MgSe (P42/mnm), -0.8% biaxial strain in the (100) plane; GW (G0W0@HSE06); computed VBM–CBM gap: 4.6 eV; vs experiment: unstrained MgSe (zinc blende, F-43m): band gap = 4.05 eV (300 K)
tetragonal CsRbGeF4Br2 (I-4m2); r2SCAN meta-GGA; computed VBM–CBM gap: 4.4 eV
orthorhombic Sc2ZrN2 (Immm); HSE06 hybrid DFT; computed VBM–CBM gap: 0.0 eV
triclinic Ge2SSe3 (P-1); rev-vdW-DF2; computed VBM–CBM gap: 0.0 eV
trigonal Ag2AuSn2 (P3m1), at the lattice parameters of Pd2AuSn2; HSE06 hybrid DFT; computed VBM–CBM gap: 0.0 eV
tetragonal IrAgCu2 (P4/mmm), pressure: 2.5 GPa; HISS; computed VBM–CBM gap: 0.0 eV
rhombohedral ScAlN2 (R-3m), pressure: 5 GPa; r2SCAN meta-GGA; computed VBM–CBM gap: 1.1 eV
BaSr2InO (P4/mmm); r2SCAN meta-GGA; computed VBM–CBM gap: 0.0 eV